Computed values

α-cristobalite SiO2(101) with 4.9 single silanols per nm², reaction O-SiMe2(NMe2)* + O3 → O-SiMe(NMe2)(OOOMe)* (oxidant's insertion; following O-H* + SiMe2(NMe2)2 → O-SiMe2(NMe2)* + HNMe2; the grafted Si is bonded to one O of the surface), 1.63 nm² cell by HSE06-D3(BJ)//r²SCAN+rVV10 (remark: not checked against measurements) → adsorption energy before reaction (negative if bound) -0.17 eV, reaction energy (from the separated reactants to the product) -2.89 eV
2×1-reconstructed clean Ge(001), reaction Si2H6(g) → Si2H5* + H* (dissociative adsorption) at neighbouring atoms of two dimers in one row (bare Ge and bare Ge), 2.56 nm² slab cell by RPBE//r²SCAN+rVV10 (remark: not checked against measurements) → adsorption energy before reaction (negative if bound) 0.24 eV, reaction energy (from the separated reactants to the product) -0.52 eV
bare α-Al2O3(0001), reaction SiH4 → SiH3* + H* (dissociative adsorption), periodic cell with a 1.37 nm² cross section by r²SCAN+rVV10 (remark: not checked against measurements) → adsorption energy before reaction (negative if bound) -0.56 eV, reaction energy (from the separated reactants to the product, at the best site found) -1.11 eV
clean vicinal Si(001)-2×1 with rebonded SB steps, reaction Ge2H6(g) → Ge2H5* + H* (dissociative adsorption) at the two atoms of the upper terrace's last dimer (bare Si and bare Si), 4.73 nm² slab cell by HSE06-D3(BJ)//r²SCAN+rVV10 (remark: not checked against measurements; the steps were kept buckled, though a level form with spins is lower in some methods) → adsorption energy before reaction (negative if bound) -0.97 eV, reaction energy (from the separated reactants to the product) -2.63 eV
3C-SiC(001) (2×1), H-covered apart from the site, reaction SiH2Cl2(g) → SiHCl2* + H* (dissociative adsorption) at the two atoms of one dimer (bare Si and bare Si), 1.52 nm² slab cell by RPBE//r²SCAN+rVV10 (remark: not checked against measurements) → adsorption energy before reaction (negative if bound) 0.22 eV, reaction energy (from the separated reactants to the product) -2.07 eV
amorphous Si3N4 with 4.3 NH2 and 4.3 NH per nm², etch step (*N)2(*NH)SiF + HF(g) → (*N)(*NH)SiF2 + *NH (HF breaking the Si-N back bond (to *N), with a neighbouring group of the surface as the proton's relay), at the Si that starts bonded to F at 1.61, N at 1.70, N at 1.78 and N at 1.82 Å, whose 1.82 Å bond breaks, 1.16 nm² cell by rev-vdW-DF2//r²SCAN+rVV10 (remark: not checked against measurements; one patch of a glass that a learned potential made; one site of one small amorphous model; the surface is metastable, as it has a lower form) → adsorption energy before reaction (negative if bound) -0.67 eV, reaction energy (from the separated reactants to the product, at the best site found) -1.90 eV
Ni(111) clean surface, reaction CoCp(CO)2 → Co(C5H5)(CO)* + CO* (dissociative adsorption), 0.83 nm² slab cell by RPBE//r²SCAN+rVV10 (remark: not checked against measurements) → adsorption energy before reaction (negative if bound) -0.37 eV, reaction energy (from the separated reactants to the product) -1.05 eV, reaction energy (from the separated reactants to the product, at the best site found) -1.22 eV